* second transition state in the aqueous cleavage of the Si-N bond of Si(OH)₃-NHSiH₃ (a cluster model of silicon nitride) by water, 2 further explicit waters, in pure water, associative path; at this point: Si-N breaks: ωB97M-V/SMD//B3LYP-D4 Wiberg bond index of the Si–N bond to the leaving group 0.21, intrinsic atomic orbital (IAO) charge on the Si center 1.89 e, IAO charge on the leaving N -0.97 e
* silicon nitride cluster SiF₃-N(SiH₃)₂, first transition state of aqueous Si-N bond cleavage by acid hydrolysis with H₃O⁺, no further explicit waters, etchant at 1 mol/L, associative path; at this point: Si-O forms: ωB97M-V/SMD//B3LYP-D4 Wiberg bond index of the Si–N bond to the leaving group 0.65, intrinsic atomic orbital (IAO) charge on the Si center 2.10 e, IAO charge on the leaving N -1.13 e, Wiberg bond order (WBO) of the forming silicon–oxygen bond 0.07
* the second transition state in the aqueous cleavage of the Si-N bond of Si(OSiH3)3-NHSiH3 (a cluster model of silicon oxynitride) by H3PO4 with H3O⁺, 3 further explicit waters, etchant at 1 mol/L, its parts already together, associative path; at this point: Si-N breaks: ωB97M-V/SMD//B3LYP-D4 Wiberg bond index of the Si–N bond to the leaving group 0.15, intrinsic atomic orbital (IAO) charge on the Si center 1.91 e, IAO charge on the leaving N -0.99 e
* first TS for cleaving the Si-N bond of a Si(NHSiH₃)₂(NH₂)-NHSiH₃ silicon nitride cluster with H₃PO₄ in the presence of H₃O⁺, in aqueous solution, 3 further explicit waters, etchant at 1 mol/L, its parts already together, associative path; at this point: Si-O forms: ωB97M-V/SMD//B3LYP-D4 Wiberg bond index of the Si–N bond to the leaving group 0.83, intrinsic atomic orbital (IAO) charge on the Si center 1.72 e, IAO charge on the leaving N -1.16 e, Wiberg bond order (WBO) of the forming silicon–oxygen bond 0.18
* intermediate in the aqueous cleavage of the Si-N bond of Si(NHSiH3)(NH2)2-NHSiH3 (a cluster model of silicon nitride) by HO2⁻ (keeping its O-O bond), 3 further explicit waters, etchant at 1 mol/L, associative path; at this point: adduct: ωB97M-V/SMD//B3LYP-D4 Wiberg bond index of the Si–N bond to the leaving group 0.68, intrinsic atomic orbital (IAO) charge on the Si center 1.68 e, IAO charge on the leaving N -1.15 e, Wiberg bond order of the new Si–O bond 0.43
* fifth transition state in the aqueous cleavage of the Si-N bond of Si(OSiH3)2(NH2)-NHSiH3 (a cluster model of silicon oxynitride) by HF with H3PO4, 3 further explicit waters, etchant at 1 mol/L, its parts already together, associative path; at this point: Si-O forms: ωB97M-V/SMD//B3LYP-D4 Wiberg bond index of the Si–N bond to the leaving group 0.48, intrinsic atomic orbital (IAO) charge on the Si center 1.88 e, IAO charge on the leaving N -0.92 e, Wiberg bond order (WBO) of the forming silicon–oxygen bond 0.07
* the second intermediate in the aqueous cleavage of the Si-N bond of Si(OH)-NH at a corner of the cage Si4(NH)6, whose other corners bear H (a cluster model of silicon nitride) by H3PO4, 3 further explicit waters, etchant at 1 mol/L, associative path; at this point: adduct: ωB97M-V/SMD//B3LYP-D4 Wiberg bond index of the Si–N bond to the leaving group 0.77, intrinsic atomic orbital (IAO) charge on the Si center 1.76 e, IAO charge on the leaving N -1.19 e
* IM2 in H₃PO₄-assisted H2O cleavage of the Si–N bond of the SiCN model cluster SiF₃–NHSi(CH₃)₃ in water, 3 further explicit waters, etchant at 1 mol/L, associative path; at this point: adduct: ωB97M-V/SMD//B3LYP-D4 Wiberg bond index of the Si–N bond to the leaving group 0.49, intrinsic atomic orbital (IAO) charge on the Si center 2.01 e, IAO charge on the leaving N -0.94 e, Wiberg bond order of the new Si–O bond 0.63
* second intermediate in the aqueous cleavage of the Si-N bond of SiF2-NH in the ring SiF2NH(SiH2NH) (a cluster model of silicon nitride) by HF with H3O⁺, 3 further explicit waters, etchant at 1 mol/L, its parts already together, associative path; at this point: adduct: ωB97M-V/SMD//B3LYP-D4 Wiberg bond index of the Si–N bond to the leaving group 0.42, intrinsic atomic orbital (IAO) charge on the Si center 1.96 e, IAO charge on the leaving N -0.96 e
* fourth transition state in the aqueous cleavage of the Si-N bond of Si(NH2)F2-N(SiH3)2 (a cluster model of silicon nitride) by F⁻ with NH4⁺, 3 further explicit waters, etchant at 1 mol/L, its parts already together, associative path; at this point: H transfer: ωB97M-V/SMD//B3LYP-D4 Wiberg bond index of the Si–N bond to the leaving group 0.51, intrinsic atomic orbital (IAO) charge on the Si center 1.89 e, IAO charge on the leaving N -1.19 e
* first intermediate in the aqueous cleavage of the Si-N bond of Si(CH3)(NH2)2-NHSiH3 (a cluster model of SiCN) by HO2⁻ (keeping its O-O bond), 3 further explicit waters, etchant at 1 mol/L, associative path; at this point: adduct: ωB97M-V/SMD//B3LYP-D4 Wiberg bond index of the Si–N bond to the leaving group 0.73, intrinsic atomic orbital (IAO) charge on the Si center 1.63 e, IAO charge on the leaving N -1.17 e, Wiberg bond order of the new Si–O bond 0.34
* eighth transition state in the aqueous cleavage of the Si-N bond of Si(NH2)3-N(SiH3)2 (a cluster model of silicon nitride) by HF with H3PO4, 3 further explicit waters, etchant at 1 mol/L, its parts already together, associative path; at this point: Si-F forms: ωB97M-V/SMD//B3LYP-D4 Wiberg bond index of the Si–N bond to the leaving group 0.72, intrinsic atomic orbital (IAO) charge on the Si center 1.75 e, IAO charge on the leaving N -1.34 e, Wiberg bond order (WBO) of the forming silicon–fluorine bond 0.10